{"compound": "3C-SiC", "system": "Y_Si defect, q = +1, 2 unpaired spins, without phonon-carrier scattering", "method": "HSE06 (partly with r2SCAN force constants) + T-matrix and Boltzmann transport", "remark": "the same calculation in r2SCAN missed its lab check on dopants that give free carriers; the defect's scattering is probably a little low; leaves out scattering by the defect's spin or reorientation; may not be converged in the phonon mesh; rough, as it's largely extrapolated to long waves; from a small supercell, whose images affect the defect strongly", "lattice thermal conductivity at 300 K for a defect concentration of 1 × 10²¹ cm⁻³ [W m-1 K-1]": 50.1}